Simulation summary

We ran HSE06 + SOC on CB electrons in BaSb2Xe5F22 (space group Fmmm) and found that its thermoelectric power at 600 K and a carrier density of 1e+18 cm⁻³ is -615 μV K⁻¹, its thermoelectric power at 600 K and a carrier density of 1e+19 cm⁻³ is -417 μV K⁻¹, its thermoelectric power at 600 K and a carrier density of 1e+20 cm⁻³ is -224 μV K⁻¹ and its thermoelectric power at 600 K and a carrier density of 1e+21 cm⁻³ is -49 μV K⁻¹.

We ran r2SCAN + SOC on electrons in orthorhombic GeS (space group Pnma) and found that its thermoelectric power at 600 K and a carrier density of 1e+18 cm⁻³ is -641 μV K⁻¹, its thermoelectric power at 600 K and a carrier density of 1e+19 cm⁻³ is -444 μV K⁻¹, its thermoelectric power at 600 K and a carrier density of 1e+20 cm⁻³ is -258 μV K⁻¹ and its thermoelectric power at 600 K and a carrier density of 1e+21 cm⁻³ is -96 μV K⁻¹.

When hole-type charge carriers in double perovskite InBa2SbO6 is calculated with r2SCAN + SOC, the thermoelectric power at 600 K and a carrier density of 1e+18 cm⁻³ is 808 μV K⁻¹, the thermoelectric power at 600 K and a carrier density of 1e+19 cm⁻³ is 609 μV K⁻¹, the thermoelectric power at 600 K and a carrier density of 1e+20 cm⁻³ is 411 μV K⁻¹ and the thermoelectric power at 600 K and a carrier density of 1e+21 cm⁻³ is 215 μV K⁻¹.

We ran r2SCAN + SOC on hole-type charge carriers in NaCl-type HoAs (remark: The undoped crystal's own electrons and holes change the coefficient by 10 μV/K or more up to 10²⁰ per cm³ at 300 K, up to 10²¹ at 600 K and up to 10²¹ at 900 K, and the second set's often at heavier doping and lower temperature too. Those values, of which some even have their sign reversed, hang on the overlap, and on giving electrons and holes the same relaxation time. r2SCAN can close a real gap. In the DFT code and without spin-orbit coupling, HSE06 gives these bands no gap) and found that its thermoelectric power at 600 K and a carrier density of 1e+18 cm⁻³ is -14 μV K⁻¹, its thermoelectric power at 600 K and a carrier density of 1e+19 cm⁻³ is -14 μV K⁻¹, its thermoelectric power at 600 K and a carrier density of 1e+20 cm⁻³ is -11 μV K⁻¹ and its thermoelectric power at 600 K and a carrier density of 1e+21 cm⁻³ is 20 μV K⁻¹.

When CB electrons in γ-SnF2 (space group P41212) is calculated with HSE06 + SOC, the thermoelectric power at 600 K and a carrier density of 1e+18 cm⁻³ is -640 μV K⁻¹, the thermoelectric power at 600 K and a carrier density of 1e+19 cm⁻³ is -442 μV K⁻¹, the thermoelectric power at 600 K and a carrier density of 1e+20 cm⁻³ is -252 μV K⁻¹ and the thermoelectric power at 600 K and a carrier density of 1e+21 cm⁻³ is -108 μV K⁻¹.

When holes in Pd5SnSi (space group P4/mmm) is calculated with r2SCAN + SOC (remark: The undoped crystal's own electrons and holes change the coefficient by 10 μV/K or more up to 10²⁰ per cm³ at 300 K, up to 10²¹ at 600 K and up to 10²¹ at 900 K, and the second set's often at heavier doping and lower temperature too. Those values hang on the overlap, and on giving electrons and holes the same relaxation time), the thermoelectric power at 600 K and a carrier density of 1e+18 cm⁻³ is 7 μV K⁻¹, the thermoelectric power at 600 K and a carrier density of 1e+19 cm⁻³ is 7 μV K⁻¹, the thermoelectric power at 600 K and a carrier density of 1e+20 cm⁻³ is 8 μV K⁻¹ and the thermoelectric power at 600 K and a carrier density of 1e+21 cm⁻³ is 14 μV K⁻¹.

When CB electrons in Li2TeO3 (space group C2/c) is calculated with HSE06 + SOC, the thermoelectric power at 600 K and a carrier density of 1e+18 cm⁻³ is -682 μV K⁻¹, the thermoelectric power at 600 K and a carrier density of 1e+19 cm⁻³ is -484 μV K⁻¹, the thermoelectric power at 600 K and a carrier density of 1e+20 cm⁻³ is -285 μV K⁻¹ and the thermoelectric power at 600 K and a carrier density of 1e+21 cm⁻³ is -89 μV K⁻¹.

When holes in Cu2CdGeTe3Se (space group Cm) is calculated with r2SCAN + SOC (remark: The undoped crystal's own electrons and holes change the coefficient by 10 μV/K or more up to 10¹⁹ per cm³ at 300 K, up to 10²⁰ at 600 K and up to 10²⁰ at 900 K, and the second set's often at heavier doping and lower temperature too. Those values, of which some even have their sign reversed, hang on the gap, and on giving electrons and holes the same relaxation time. r2SCAN usually makes a gap too narrow. HSE06 gives these bands a gap of 0.52 eV), the thermoelectric power at 600 K and a carrier density of 1e+18 cm⁻³ is -37 μV K⁻¹, the thermoelectric power at 600 K and a carrier density of 1e+19 cm⁻³ is 36 μV K⁻¹, the thermoelectric power at 600 K and a carrier density of 1e+20 cm⁻³ is 161 μV K⁻¹ and the thermoelectric power at 600 K and a carrier density of 1e+21 cm⁻³ is 78 μV K⁻¹.